Simulation summary

Formula, Space group, Case, Theory, Result, experiment
Ag5ScIn4Se10, I-42d, -, r2SCAN+rVV10, mass per unit volume 5.52 g/cc; ΔE vs. competing phases 39 meV/atom; cohesive energy (E_coh) 3.49 eV/atom, -
Li6Nb5WOF35, P1, -, optB86b-vdW, mass per unit volume 3.88 g/cc; ΔE vs. competing phases 27 meV/atom, -
WAs6O12, R-3, -, DFT-r2SCAN, mass per unit volume 4.00 g/cc; cohesive energy (E_coh) 4.52 eV/atom, -
LiMg7(IO4)(SO4)7, P1, -, r2SCAN0, mass per unit volume 3.23 g/cc; ΔE vs. competing phases 50 meV/atom, -
Ti4Co3CaO12, Im-3, -, r2SCAN+U, mass per unit volume 4.82 g/cc; ΔE vs. competing phases 34 meV/atom, -
iron monogermanide, P6_3/mmc, -, DFT-r2SCAN, mass per unit volume 7.35 g/cc; cohesive energy (E_coh) 4.28 eV/atom; N(EF) 0.314 per eV per atom, -
HfZnY2Rb4O8, Cmce, -, r2SCAN+rVV10, mass per unit volume 5.88 g/cc; ΔE vs. competing phases 62 meV/atom; cohesive energy (E_coh) 5.38 eV/atom, -
Ti2Sc3N5, R-3m, -, DFT-r2SCAN, mass per unit volume 4.76 g/cc; ΔE vs. competing phases 2 meV/atom; cohesive energy (E_coh) 6.62 eV/atom; N(EF) 0.27 per eV per atom, -
Zr3AsSe, Pnma, -, DFT-r2SCAN, mass per unit volume 7.09 g/cc; ΔE vs. competing phases 37 meV/atom; cohesive energy (E_coh) 5.70 eV/atom; N(EF) 0.56 per eV per atom, -
WTa2InSe6, P-6, -, r2SCAN+rVV10, mass per unit volume 7.71 g/cc; ΔE vs. competing phases 38 meV/atom; cohesive energy (E_coh) 5.11 eV/atom; N(EF) 0.33 per eV per atom, -
ZnHgMg30Se31, Pm, -, r2SCAN+rVV10, mass per unit volume 4.43 g/cc; ΔE vs. competing phases 35 meV/atom; cohesive energy (E_coh) 3.62 eV/atom, -
La6XeO12, R-3, -, r2SCAN+rVV10, mass per unit volume 6.17 g/cc; ΔE vs. competing phases 209 meV/atom; cohesive energy (E_coh) 5.95 eV/atom, -
SrBa2B6S12, R-3, -, DFT-r2SCAN, mass per unit volume 2.72 g/cc; cohesive energy (E_coh) 4.87 eV/atom, -
GaRb2O2F, Pna2_1, -, DFT-r2SCAN, mass per unit volume 4.10 g/cc; ΔE vs. competing phases 127 meV/atom; cohesive energy (E_coh) 3.99 eV/atom, -
Sr4Bi2O, P4/nmm, -, SCAN, mass per unit volume 5.63 g/cc, -
Ga3Mg3LiTe8, P-4, -, DFT-r2SCAN, mass per unit volume 4.51 g/cc; ΔE vs. competing phases 10 meV/atom; cohesive energy (E_coh) 2.98 eV/atom, -
NiAl3V4O16, P-1, -, r2SCAN+U, mass per unit volume 3.82 g/cc; ΔE vs. competing phases 47 meV/atom, -
InFe15GdSi15O48, P1, -, r2SCAN+U, mass per unit volume 4.24 g/cc; ΔE vs. competing phases 26 meV/atom, -
La3SiTe2, C2/c, -, r2SCAN+rVV10, mass per unit volume 5.92 g/cc; ΔE vs. competing phases 14 meV/atom; cohesive energy (E_coh) 5.31 eV/atom; N(EF) 0.37 per eV per atom, -
ZnCu2LaSr2Si3, Cmcm, -, DFT (LDA), mass per unit volume 5.15 g/cc; ΔE vs. competing phases 46 meV/atom; N(EF) 0.33 per eV per atom, -
Al2Zr3N, P4_132, -, DFT-r2SCAN, mass per unit volume 5.64 g/cc; ΔE vs. competing phases 55 meV/atom; cohesive energy (E_coh) 5.81 eV/atom; N(EF) 0.45 per eV per atom, -
Cd4Cs5As2Te2I3, Pmmm, -, r2SCAN+rVV10, mass per unit volume 5.22 g/cc; ΔE vs. competing phases 13 meV/atom; cohesive energy (E_coh) 2.61 eV/atom, -
vanadyl molybdate, Pnma, -, DFT-r2SCAN, mass per unit volume 4.18 g/cc; ΔE vs. competing phases 43 meV/atom; cohesive energy (E_coh) 5.78 eV/atom, -
Sc18Sb4N17, P-3m1, -, r2SCAN+rVV10, mass per unit volume 4.90 g/cc; ΔE vs. competing phases 39 meV/atom; cohesive energy (E_coh) 6.31 eV/atom; N(EF) 0.11 per eV per atom, -
WLuN3, C2/c, no spin, DFT-r2SCAN, mass per unit volume 9.44 g/cc; cohesive energy (E_coh) 6.48 eV/atom, -
strontium pyroniobate, P4_12_12, -, r2SCAN+rVV10, mass per unit volume 5.23 g/cc; cohesive energy (E_coh) 6.58 eV/atom, Sr2Nb2O7 (Cmc21): density = 5.1 g/cm³ (X-ray density)
Zn4TiMo3O12, Cm, -, DFT-r2SCAN, mass per unit volume 5.98 g/cc; ΔE vs. competing phases 24 meV/atom; cohesive energy (E_coh) 5.18 eV/atom, -
Ac3AlTe6, Cmc21, -, DFT-r2SCAN, mass per unit volume 6.18 g/cc; ΔE vs. competing phases 16 meV/atom; cohesive energy (E_coh) 4.35 eV/atom, -
SnCo2Ti2Te, I-42d, -, DFT-r2SCAN, mass per unit volume 7.59 g/cc; ΔE vs. competing phases -22 meV/atom; cohesive energy (E_coh) 4.60 eV/atom, -
NbSiSb, P4/nmm, -, DFT-r2SCAN, mass per unit volume 7.35 g/cc; ΔE vs. competing phases -28 meV/atom; cohesive energy (E_coh) 5.01 eV/atom; N(EF) 0.16 per eV per atom, -
SnInScBa2O3, P4/nmm, -, DFT-r2SCAN, mass per unit volume 6.01 g/cc; ΔE vs. competing phases 31 meV/atom; cohesive energy (E_coh) 5.19 eV/atom; N(EF) 0.06 per eV per atom, -
beta-dialuminium titanium pentaoxide, Cmcm, -, DFT-r2SCAN, mass per unit volume 3.72 g/cc; ΔE vs. competing phases 23 meV/atom; cohesive energy (E_coh) 6.55 eV/atom, density = 3.702 g/cm³